First-principles data

Crystal & Symmetry & Theory & E$_{form}$ [eV per atom] \\
\hline
Ta$_2$MoOs & Fm$\bar{3}$m & r2SCAN & -0.5 \\
NaCuZnTe$_2$ & P3m1 & r2SCAN & -0.6 \\
half-Heusler NiZnSb & - & r2SCAN & -0.2 \\
CaYPS & Pmmn & r2SCAN & -2.1 \\
GaAl$_2$Te$_3$ & C2/m & r2SCAN+rVV10 & -0.4 \\
ordered Sc$_{0.875}$Al$_{0.125}$N & R$\bar{3}$m & r2SCAN & -2.1 \\
RbV12S4 & Cmmm & r2SCAN & -0.6 \\
LiCu$_4$Cd$_{10}$Ga$_5$S$_{20}$ & I$\bar{4}$ & r2SCAN & -0.8 \\
BaAl$_2$As$_2$ & P2$_1$/c & r2SCAN+rVV10 & -0.9 \\
KCuHgHfO$_4$ & P2/m & HSE06 & -1.8 \\
GaSbSiSe$_2$ & P6$_3$mc & r2SCAN+rVV10 & -0.3 \\
ordered CuAlW$_{1.5}$Mo$_{0.5}$O$_8$ & P1 & HSE06 & -2.0 \\
BeGeSi$_{29}$N$_{40}$ & P1 & r2SCAN & -1.2 \\
CaY$_3$CuAu$_3$Si$_4$ & P6$_3$/mmc & PBEsol & -0.8 \\
Nb$_4$Os$_4$SnSb$_3$ & P$\bar{4}$3m & r2SCAN & -0.3 \\
Ti3N2 & Fddd & r2SCAN & -1.7 \\
Ba$_{12}$BiV$_7$O$_{32}$ & Cm & r2SCAN & -3.0 \\
Na$_7$O$_2$(PO$_4$) & Cm & PBEsol & -1.8 \\
RbTlTi2O5 & P21/c & HSE06 & -2.5 \\
NaBaLaWO$_6$ & Pc & HSE06 & -2.7 \\
KCu$_9$MgMnSb$_4$S$_{13}$ & C2 & HSE06 & -0.5 \\
CsTi3InBi4 & P6/mmm & r2SCAN+rVV10 & -0.3 \\
MnFe4Te4 & C2 & r2SCAN & -0.1 \\
VSe$_2$ & Pnnm & r2SCAN+rVV10 & -0.8 \\